Computed values

- Nb1 Sb4 Ta1 Ti10 (I-42m, tetragonal): r²SCAN-L (remark: doubtful: it includes the strain energy of another functional's geometry) energy of mixing from Ti5TaSb2 and Ti5NbSb2 in the P-4m2 structure -0.545 meV/atom